Simulation summary

r2SCAN run on Sr2ZnCoO2Se2 (P3m1, no. 156) finished: V/N = 20 Å³/atom
r2SCAN run on TaNbWMn (P4mm) finished: mean Ta Bader volume = 14.9 Å3, mean Nb Bader volume = 14.3 Å3, mean W Bader volume = 18.8 Å3, mean Mn Bader volume = 14.5 Å3